Simulation summary

Tl2Ba2CaCu2O8 (space group I4/mmm); DFT-r2SCAN; K_0 94 GPa; vs experiment: bulk modulus 120 GPa (adiabatic)
ZnGa (space group C2/m, No. 12); DFT-r2SCAN; bandwidth of hyperbolic dispersion 0.00 eV; average interband dielectric loss factor ε″ over the 800–2500 nm band 62